DFT results

formula & symmetry & measured & theory & result \\
\hline
Sr3CuZn2 & Pnma & - & DFT-r2SCAN & density 4.15 g/cm³; cohesive energy 2.18 eV/atom; states at Fermi level 0.695 per eV per atom \\
orthorhombic perovskite GaGdO3 & - & - & DFT-r2SCAN & density 8.14 g/cm³; energy above competing phases 24 meV/atom; cohesive energy 6.02 eV/atom \\
monoclinic ordered As2Te1.5S1.5 & P21/m & - & r²SCAN+rVV10 & density 4.95 g/cm³; energy above competing phases 81 meV/atom; cohesive energy 2.92 eV/atom; states at Fermi level 0.02 per eV per atom \\
AgHgSBr & Pmma & AgHgSBr (orthorhombic): density 6.59 g/cm³ (X-ray density) & r²SCAN+rVV10 & density 6.70 g/cm³; energy above competing phases 10 meV/atom; cohesive energy 2.47 eV/atom \\
cubic RhSbS & P213 & density 7.79 g/cm³ (pyrite type, 298 K, ordered, X-ray density) & DFT-r2SCAN & density 7.62 g/cm³; energy above competing phases -129 meV/atom; cohesive energy 4.30 eV/atom \\
CuGeAsTe & Pca21 & - & DFT-r2SCAN & density 5.79 g/cm³; energy above competing phases 26 meV/atom; cohesive energy 3.30 eV/atom; states at Fermi level 0.02 per eV per atom \\
TlErS2 & R-3m & density 6.9 g/cm³ (alpha-NaFeO2 type) & DFT-r2SCAN & density 7.06 g/cm³; energy above competing phases -36 meV/atom \\
AcN & Fm-3m & - & DFT-r2SCAN & density 9.44 g/cm³; energy above competing phases 5 meV/atom; cohesive energy 5.44 eV/atom; states at Fermi level 0.03 per eV per atom \\
AgTe5 & P-1 & - & r²SCAN+rVV10 & density 6.98 g/cm³; energy above competing phases 47 meV/atom; cohesive energy 2.59 eV/atom; states at Fermi level 0.31 per eV per atom \\
orthorhombic V2BC & Cmcm & - & DFT-r2SCAN & density 5.69 g/cm³; energy above competing phases 44 meV/atom; cohesive energy 6.49 eV/atom; states at Fermi level 0.49 per eV per atom \\
orthorhombic lanthanum neodymium telluride (LaNdTe3) & Pnma & - & r²SCAN+rVV10 & density 6.60 g/cm³; energy above competing phases 4 meV/atom \\
tetragonal hafnium silicide (Hf3Si2) & P4/mbm & density 10.92 g/cm³ (U3Si2 type) & r²SCAN+rVV10 & density 11.04 g/cm³; energy above competing phases -22 meV/atom; cohesive energy 6.80 eV/atom; states at Fermi level 0.64 per eV per atom \\